tetragonal Co₂Sr₃O₆ (I4/mmm) by BEEF-vdW (remark: doubtful: it includes the strain energy of another functional's geometry) -> formation energy -2.04 eV per atom
monoclinic ordered PbZnSe₁.₅Te₀.₅ (Cm) by DFT (LDA) (remark: doubtful: it includes the strain energy of another functional's geometry) -> formation energy -0.41 eV per atom